compound & symmetry & system & functional & remark & energy of the cheapest swap of two unlike atoms [eV] \\
\hline
GaSbSr₄ & Pnma & - & r2SCAN+rVV10 & - & 0.57 \\
MgNY₃ & Pm3̄m & - & DFT-r2SCAN & - & 2.62 \\
Ag2HgSiSe3S & Cm & - & r2SCAN+rVV10 & - & 0.08 \\
Ti3AlC2 & P63/mmc & - & DFT-r2SCAN & - & 3.17 \\
Ni2VTe3 & P21/m & - & r2SCAN+rVV10 & - & 1.01 \\
half-Heusler zirconium nickel tin & - & elements: metals & r2SCAN+rVV10 & another defect is cheaper & 5.35 \\
As₄BeMgSn₂ & I4̄2m & elements: metals & r2SCAN+rVV10 & - & 0.38 \\
GaSmTe₂ & P2₁/m & - & DFT-r2SCAN & - & 0.69 \\
Ag₂BeSe₄Sn & I4̄2m & - & r2SCAN+rVV10 & - & 0.55 \\
Fe5In3Ge2 & Cmcm & - & DFT-r2SCAN & - & 0.42 \\
In₃Rh₂ & P3̄m1 & - & DFT-r2SCAN & - & 2.09 \\
Al₃Co₂ & P3̄m1 & elements: metals & DFT-r2SCAN & - & 1.09 \\
GaMnNi₃ & C2/m & elements: metals & DFT-r2SCAN & - & 0.02 \\
Bi₅HfLa₃ & P6₃/mcm & elements: metals & DFT-r2SCAN & - & 2.67 \\
OsSi₃Tb₃ & C2/m & - & DFT-r2SCAN & - & 2.45 \\
Pb3Te4 & R-3m & - & r2SCAN+rVV10 & - & -0.33 \\
Cu₂Te₂Y₇ & Imm2 & - & DFT-r2SCAN & - & 1.27 \\
AuRu₂Y₃ & P4/mmm & - & DFT-r2SCAN & - & 0.55 \\
SiTi₃ & P4₂/n & - & DFT-r2SCAN & - & 2.82 \\
Ge₂Mn₃ & R3̄m & - & DFT-r2SCAN & - & 1.68 \\
Al₂Pd₁₃ & C2/m & elements: metals & DFT-PBEsol & - & -0.02 \\
LiTbSe2 & R-3m & - & DFT-r2SCAN & - & 0.71 \\
chalcopyrite BeGeP₂ & - & - & DFT-r2SCAN & - & 1.00 \\
Ag₂AlInSe₄ & I4̄ & - & r2SCAN+rVV10 & - & 0.08 \\
CuNaTe & P4/nmm & - & DFT-r2SCAN & - & 1.08 \\
Li₂MgS₄Sn & Pmn2₁ & - & r2SCAN+rVV10 & - & 0.28 \\
B₂Mn₂Sc & I4/mmm & - & DFT-r2SCAN & - & 3.22 \\
BiCa₂Pd₂ & Immm & - & DFT-r2SCAN & - & 0.84 \\
CuHfSe₃Tl & Cmcm & - & DFT-r2SCAN & - & 1.90 \\
MoO₁₂Y₆ & R3̄ & - & DFT-r2SCAN & - & 1.56 \\
AgZnGaS3 & Cm & - & r2SCAN+rVV10 & - & 0.20 \\
Fe2Co2Al & I4/mmm & elements: metals & DFT-r2SCAN & - & -0.06 \\